{"formula": "ordered Sb2Se1.5Te1.5", "sg": "Pm", "case": "nanosheet, N = 2 layers", "xc": "HSE06@PBE", "remark": "doubtful", "electron affinity (EA) [eV]": 4.67}
{"formula": "Cl4H2Mg3", "sg": "I4/mmm", "case": "(100) surface plane, 7.3 Å thick", "xc": "DFT-PBEsol", "electron affinity (EA) [eV]": 2.96}
{"formula": "ordered GeAs0.5P0.5", "sg": "Cm", "case": "nanosheet, N = 2 layers", "xc": "PBE0@PBE", "remark": "doubtful", "electron affinity (EA) [eV]": 3.32}
{"formula": "AgGaSeTe", "sg": "P3m1", "case": "(11-20) surface plane, 5.8 Å thick", "xc": "PBE+D3(BJ)", "electron affinity (EA) [eV]": 4.29}